Formula & Space group & Theory & Lowest zone-centre optic mode frequency (negative when imaginary) [cm^-1] & Direction-averaged optical dielectric constant & Mean κ_lat (T = 300 K) [W/(m K)] & 300 K lattice thermal conductivity (LTC) transverse to the c axis [W/(m K)] & c-axis lattice thermal conductivity at 300 K [W/(m K)] & κ_l,avg (300 K, no isotope scattering) [W/(m K)] \\
\hline
Na5CuO2Te & P4/mmm & DFT-PBEsol & 92.70 & 3.977 & 2.406 & 2.684 & 1.850 & 2.418 \\